Computed values

HSE06 on r²SCAN geometries predicts that an O atom (bonded to 3 In and 1 Zn; 2.84 Å from the defect) at an O vacancy (charge +2; the missing O was bonded to 2 In and 1 Zn; nearest metals Zn at 2.0 Å, In at 2.4 Å, In at 2.6 Å, In at 3.1 Å and Zn at 3.1 Å) in In-Ga-Zn oxide (amorphous, 4:2:3 metal atomic ratio) (remark: such values missed their lab check; a learned potential made the glass; the sign means little, as η is near 1) has a nuclear quadrupole coupling constant C_Q of ¹⁷O of 1.90 MHz.